{"compound": "Ag4Al3GaS8", "space_group": "C2", "method": "sX-LDA", "remark": "doubtful: it includes the strain energy of another functional's geometry", "energy relative to the composition-weighted average of AgGaS2 and AgAlS2 in their I-42d forms [meV atom⁻¹]": 0.332}